The (103) surface of BiSc3Te2 [Immm] was studied in r2SCAN+rVV10, where its work function equals 3.52 eV.
Within r2SCAN, for the best-conducting or the mean polarisation, Pr3Pd2Ge3 [Cmcm, orthorhombic] (remark: above a zero of ε1 at 0.70 eV that is too damped to count) is found to have an energy of the lowest plasmon for the best-conducting or the mean polarisation of 14.02 eV.
Within r2SCAN meta-GGA, CaCdZn2O4 [I-42m, tetragonal] is found to have a formation energy of -1.83 eV per atom.
The (10-1) surface plane of Li2HfS3 [C2/m, monoclinic] was studied in r2SCAN meta-GGA, where its surface energy equals 0.47 J/m².
The (20-21) surface plane of Zr2InN [P63/mmc, hexagonal] was studied in r2SCAN meta-GGA, where its surface energy equals 1.57 J/m².
Within Boltzmann equation in r2SCAN+rVV10, Ga2SnTe [I-42d, tetragonal] is found to have a share of the lattice thermal conductivity that is tunnelling between modes at 300 K by the Boltzmann equation in r2SCAN of 1.59 %, a ratio of the lattice thermal conductivity in r2SCAN with dispersion forces at 300 K in the best direction to that in the worst of 1.15, a lattice thermal conductivity in r2SCAN with dispersion forces at 300 K in the worst direction of 8.47 W/(m K), a mean width of the phonons, as a share of their frequency, in r2SCAN with dispersion forces at 300 K of 1.2 % and a mean lattice thermal conductivity at 300 K by the Boltzmann equation in r2SCAN of 9.31 W/(m K).
Cd3Te2S [Cc, monoclinic] was studied in r2SCAN meta-GGA, where its density equals 5.47 g/cm³, its energy above competing phases equals 20 meV/atom and its cohesive energy equals 2.41 eV/atom.
HgBeS2 [I-42d] (temperature: 300, mass of: Hg, mass: 32.0) was studied in Boltzmann equation in the hybrid HSE06, with Hg's mass set to 32, where its share of the lattice thermal conductivity that is tunnelling between modes at 300 K by the Boltzmann equation in HSE06, with one element's mass changed equals 3.93 %, its share of the heat-carrying phonons' scattering that is by four-phonon collisions at 300 K by the Boltzmann equation in HSE06, with one element's mass changed equals 17.3 %, its free path beyond which half of the heat is carried at 300 K by the Boltzmann equation in HSE06, with one element's mass changed equals 98.1 nm, its lattice thermal conductivity along a at 300 K by the Boltzmann equation in HSE06, with one element's mass changed equals 6.69 W/(m K), its lattice thermal conductivity along b at 300 K by the Boltzmann equation in HSE06, with one element's mass changed equals 6.69 W/(m K) and its lattice thermal conductivity along c at 300 K by the Boltzmann equation in HSE06, with one element's mass changed equals 5.71 W/(m K).
Within the bands' velocities (r2SCAN, with PBEsol's spin-orbit correction), AuPb3 [I-42m, tetragonal] is found to have a plasma energy in r2SCAN of 3.09 eV.
BaZn3Al2 [P6/mmm, hexagonal] (spin-orbit: if heavy) was studied in r2SCAN meta-GGA, where its phonon-limited resistivity at 300 K along the best direction in r2SCAN, with any correction for spin-orbit coupling equals 17.67 μΩ cm, its ratio of the highest to the lowest resistivity by direction in r2SCAN, with any correction for spin-orbit coupling equals 1.44, its phonon-limited resistivity at 77 K by Ziman's formula in r2SCAN, with any correction for spin-orbit coupling equals 4.12 μΩ cm, its rise of the phonon-limited resistivity with temperature at 300 K in r2SCAN, with any correction for spin-orbit coupling equals 0.354 % per K, its Drude lifetime of the electrons at 300 K in r2SCAN, with any correction for spin-orbit coupling equals 9.3 fs and its plasma energy in r2SCAN, with any correction for spin-orbit coupling equals 4.88 eV.
TiSn2O4 [P42/mbc, tetragonal] (gap: own, wavelength: 589, thickness: 500) was studied in r2SCAN with independent particles and r2SCANh's gap, where absorption reaches 1 per μm (remark: by direct transitions alone, 0.06 eV above the indirect gap), where its photon energy at which absorption reaches 1 per μm equals 1.92 eV.
InGa2Sb3 [Cc, monoclinic] was studied in a fit to the RPA's screening (on r2SCAN's bands), where its inverse range of the screening equals 1.13 Å⁻¹.